Simulation summary

monoclinic Al2 Cd1 Te4 (space group Pc)
functional: HSE06
computed band gap: 2.5 eV

monoclinic ordered YGe0.5Si0.5 (space group P21/m), (10-2) facet
functional: r2SCAN
surface energy: 1.3 J/m²

Pt6CuPb (space group Fm-3m), (331) surface
functional: r2SCAN+rVV10
surface energy: 1.8 J/m²

rhombohedral Fe2 Ru8 Si3 Sn2 Ti5 (space group R-3m), (11-23) facet
functional: r2SCAN+rVV10
surface energy: 2.7 J/m²

ZnBeTe2 (space group Pna21)
functional: r2SCAN
formation energy: -0.5 eV per atom

Bi15NiTi15SbO56 (space group C2)
functional: r2SCAN
volume: 13 Å³ per atom

cubic S4 Sb4 Se4 Si1 (space group F-43m)
functional: r2SCAN+U
formation energy: -0.4 eV per atom

cubic N1 Sc3 Zr1 (space group Pm-3m)
functional: r2SCAN
largest atomic moment: 1.26 μB
magnetisation: 0.00 T
size of the spin polarisation at Fermi level: 0.00 %
lead of parallel spins over the best other order: -16 meV per magnetic atom

phenacite-type Zn2GeO4
functional: the study of doping limits (r2SCAN, against HSE06's band edges)
n-type doping limit below the conduction-band bottom: -0.85 eV
p-type doping limit above the valence-band top: 1.38 eV

orthorhombic Cu1 Rb1 Se1 (space group Pnma)
functional: PBEsol
bulk modulus: 25 GPa

monoclinic Cd6 In1 Li3 Se8 Te4 Tl2 (space group P2), (10-1) facet
functional: r2SCAN+rVV10
surface energy: 0.5 J/m²

monoclinic Ca7 O24 Tc1 Ti8 (space group Pm)
functional: r2SCAN
remark: the magnetic order is undecided
largest atomic moment: 3.27 μB
magnetisation: 0.13 T
lead of parallel spins over the best other order: -1 meV per magnetic atom